Simulation summary

Formula, Symmetry, System, Method, Remark, Result
HfZrO4, Pc, "W on Hf's site next to a vacancy of Hf, an ordered alloy", HSE06, W_Hf–v_Hf can rearrange into a lower defect; v_Hf(0) can rearrange into a lower defect; the host may rearrange around v_Hf(0); v_Hf can rearrange into a lower defect; a level of W_Hf–v_Hf may be missing, complex binding energy for neutral defects (energy cost of separating the pair) 4.17 eV
CuAu-I ordered InGaAs2, P-4m2, "S on As's site next to interstitial H, an ordered alloy", HSE06, -, complex binding energy for EF at the VBM (energy cost of separating the pair) -0.32 eV; complex binding energy for EF at midgap (energy cost of separating the pair) -0.24 eV; complex binding energy for EF at the CBM (energy cost of separating the pair) 0.38 eV; complex binding energy for neutral defects (energy cost of separating the pair) 0.38 eV
molybdenite (MoS2), P63/mmc, H_i-N_S, HSE06, -, complex binding energy for EF at the VBM (energy cost of separating the pair) 2.58 eV; complex binding energy for EF at midgap (energy cost of separating the pair) 2.86 eV; complex binding energy for EF at the CBM (energy cost of separating the pair) 2.12 eV; complex binding energy for neutral defects (energy cost of separating the pair) 3.52 eV
alpha-Al2O3, -, H_i-La_Al, HSE06, the host may rearrange around La_Al–H_i(+3), complex binding energy for EF at the VBM (energy cost of separating the pair) -0.15 eV
wurtzite AlN, P63mc, O on N's site next to a vacancy of N, r²SCAN, O_N–v_N(+4) may not be converged, complex binding energy for (O_N-Vac_N) (q = +4) from O_N (q = +1) + Vac_N (q = +3) (energy cost of separating the pair) -1.35 eV
monoclinic ZrO2, P21/c, Al on Zr's site next to Ta on Zr's site, r²SCAN, -, complex binding energy for (Al_Zr-Ta_Zr) (q = +1) from Al_Zr (q = 0) + Ta_Zr (q = +1) (energy cost of separating the pair) 0.18 eV; complex binding energy for (Al_Zr-Ta_Zr) (q = 0) from Al_Zr (q = -1) + Ta_Zr (q = +1) (energy cost of separating the pair) 0.37 eV; complex binding energy for (Al_Zr-Ta_Zr) (q = -1) from Al_Zr (q = -1) + Ta_Zr (q = 0) (energy cost of separating the pair) 0.17 eV
baddeleyite-type HfO2, -, Sr_Hf-S_O, HSE06, -, complex binding energy for (S_O-Sr_Hf) (q = +2) from S_O (q = +4) + Sr_Hf (q = -2) (energy cost of separating the pair) 2.95 eV; complex binding energy for (S_O-Sr_Hf) (q = 0) from S_O (q = +2) + Sr_Hf (q = -2) (energy cost of separating the pair) 1.69 eV; complex binding energy for (S_O-Sr_Hf) (q = -2) from S_O (q = 0) + Sr_Hf (q = -2) (energy cost of separating the pair) 0.51 eV
wurtzite GaN, -, F_i-F_i, HSE06, the host may rearrange around F_i–F_i(0); F_i can rearrange into a lower defect, complex binding energy for neutral defects (energy cost of separating the pair) 2.24 eV
β-Si3N4, -, H_i-C_N, r²SCAN, -, complex binding energy for (C_N-H_i) (q = +2) from C_N (q = +1) + H_i (q = +1) (energy cost of separating the pair) -0.84 eV; complex binding energy for (C_N-H_i) (q = 0) from C_N (q = -1) + H_i (q = +1) (energy cost of separating the pair) 2.21 eV; complex binding energy for (C_N-H_i) (q = -2) from C_N (q = -1) + H_i (q = -1) (energy cost of separating the pair) -0.34 eV
wurtzite ZnO, P63mc, Na on Zn's site next to interstitial Li, r²SCAN, a level of Na_Zn may be missing, complex binding energy for (Na_Zn-Li_i) (q = 0) from Na_Zn (q = -1) + Li_i (q = +1) (energy cost of separating the pair) 0.63 eV
zinc blende ZnS, F-43m, Al_Zn-Al_Zn, HSE06, -, complex binding energy for (Al_Zn-Al_Zn) (q = +2) from Al_Zn (q = +1) + Al_Zn (q = +1) (energy cost of separating the pair) -0.48 eV; complex binding energy for (Al_Zn-Al_Zn) (q = 0) from Al_Zn (q = +1) + Al_Zn (q = +1) + 2 e⁻ (energy cost of separating the pair) 0.24 eV
hexagonal La2O3, P-3m1, Si_La-N_O, PBE0, -, complex binding energy for (N_O-Si_La) (q = 0) from N_O (q = -1) + Si_La (q = +1) (energy cost of separating the pair) 0.58 eV; complex binding energy for (N_O-Si_La) (q = -2) from N_O (q = -1) + Si_La (q = -1) (energy cost of separating the pair) 0.39 eV
quartz-type GeO2, -, Si_Ge-Si_Ge, r²SCAN, -, complex binding energy for (Si_Ge-Si_Ge) (q = 0) from Si_Ge (q = 0) + Si_Ge (q = 0) (energy cost of separating the pair) 0.01 eV
quartz (SiO2), P3221, Vac_Si-Vac_O, PBE0, v_O–v_Si(-2) may not be converged; the host may rearrange around v_Si(-2), complex binding energy for (Vac_O-Vac_Si) (q = -2) from Vac_O (q = 0) + Vac_Si (q = -2) (energy cost of separating the pair) 5.70 eV
bixbyite In2O3, -, Ga_In-C_O, HSE06, the host may rearrange around C_O(+4), complex binding energy for (C_O-Ga_In) (q = +4) from C_O (q = +4) + Ga_In (q = 0) (energy cost of separating the pair) 1.09 eV; complex binding energy for (C_O-Ga_In) (q = +3) from C_O (q = +4) + Ga_In (q = 0) + e⁻ (energy cost of separating the pair) 1.54 eV
diamond cubic Si, Fd-3m, Si_i-Sb_Si, HSE06, -, complex binding energy for (Sb_Si-Si_i) (q = +3) from Sb_Si (q = +1) + Si_i (q = +2) (energy cost of separating the pair) -0.71 eV; complex binding energy for (Sb_Si-Si_i) (q = +2) from Sb_Si (q = +1) + Si_i (q = +1) (energy cost of separating the pair) -0.29 eV; complex binding energy for (Sb_Si-Si_i) (q = 0) from Sb_Si (q = +1) + Si_i (q = -1) (energy cost of separating the pair) 0.27 eV
HfSiO4, I41/amd, Si on Hf's site next to Si on Hf's site, PBE0, the host may rearrange around Si_Hf(+2), complex binding energy for (Si_Hf-Si_Hf) (q = +3) from Si_Hf (q = +1) + Si_Hf (q = +2) (energy cost of separating the pair) 1.67 eV
diamond-cubic Ge, Fd-3m, F_i-S_Ge, r²SCAN, -, complex binding energy for (S_Ge-F_i) (q = +1) from S_Ge (q = +2) + F_i (q = -1) (energy cost of separating the pair) 1.13 eV; complex binding energy for (S_Ge-F_i) (q = -1) from S_Ge (q = 0) + F_i (q = -1) (energy cost of separating the pair) 0.36 eV
4H-SiC, P63mc, Vac_Si-Sc_Si, HSE06, Sc_Si–v_Si(-1) can rearrange into a lower defect; Sc_Si–v_Si can rearrange into a lower defect; v_Si can rearrange into a lower defect, complex binding energy for (Sc_Si-Vac_Si) (q = -1) from Sc_Si (q = -1) + Vac_Si (q = 0) (energy cost of separating the pair) 0.25 eV
C-type Sc2O3, -, Vac_O-F_O, HSE06, -, complex binding energy for (F_O-Vac_O) (q = +3) from F_O (q = +1) + Vac_O (q = +2) (energy cost of separating the pair) -0.43 eV; complex binding energy for (F_O-Vac_O) (q = +2) from F_O (q = +1) + Vac_O (q = +1) (energy cost of separating the pair) -0.22 eV; complex binding energy for (F_O-Vac_O) (q = +1) from F_O (q = +1) + Vac_O (q = 0) (energy cost of separating the pair) 0.02 eV; complex binding energy for (F_O-Vac_O) (q = 0) from F_O (q = 0) + Vac_O (q = 0) (energy cost of separating the pair) 0.23 eV; complex binding energy for (F_O-Vac_O) (q = -1) from F_O (q = -1) + Vac_O (q = 0) (energy cost of separating the pair) 0.18 eV; complex binding energy for (F_O-Vac_O) (q = -3) from F_O (q = -1) + Vac_O (q = -1) + e⁻ (energy cost of separating the pair) 0.00 eV
zircon-type ZrSiO4, -, Y_Zr-Y_Zr, r²SCAN, -, complex binding energy for (Y_Zr-Y_Zr) (q = -2) from Y_Zr (q = -1) + Y_Zr (q = -1) (energy cost of separating the pair) -0.33 eV
Si2N2O, Cmc21, H_i-C_N, HSE06, -, complex binding energy for (C_N-H_i) (q = 0) from C_N (q = -1) + H_i (q = +1) (energy cost of separating the pair) 2.80 eV
InGaZnO4, P2/m, "Zn_Ga-N_O, ordered alloy", PBE0, N_O–Zn_Ga(+3) may not be converged; N_O(+4) may not be converged, complex binding energy for (N_O-Zn_Ga) (q = +3) from N_O (q = +4) + Zn_Ga (q = -1) (energy cost of separating the pair) 1.74 eV
rhombohedral LaAlO3, R-3c, Si_Al-Si_Al, HSE06, -, complex binding energy for EF at the VBM (energy cost of separating the pair) -0.23 eV; complex binding energy for EF at midgap (energy cost of separating the pair) -0.23 eV; complex binding energy for EF at the CBM (energy cost of separating the pair) -0.23 eV; complex binding energy for neutral defects (energy cost of separating the pair) -0.23 eV
zinc blende GaAs, -, H_i-Cu_Ga, r²SCAN, -, complex binding energy for (Cu_Ga-H_i) (q = 0) from Cu_Ga (q = -1) + H_i (q = +1) (energy cost of separating the pair) 1.03 eV; complex binding energy for (Cu_Ga-H_i) (q = -1) from Cu_Ga (q = -2) + H_i (q = +1) (energy cost of separating the pair) 1.33 eV
beta-Ga2O3, C2/m, H_i-In_Ga, r²SCAN, -, complex binding energy for (In_Ga-H_i) (q = +1) from In_Ga (q = 0) + H_i (q = +1) (energy cost of separating the pair) 0.05 eV
BN, F-43m, H_i-Mg_B, HSE06, -, complex binding energy for EF at the VBM (energy cost of separating the pair) 1.14 eV; complex binding energy for EF at midgap (energy cost of separating the pair) 1.82 eV; complex binding energy for EF at the CBM (energy cost of separating the pair) 0.12 eV; complex binding energy for neutral defects (energy cost of separating the pair) 5.12 eV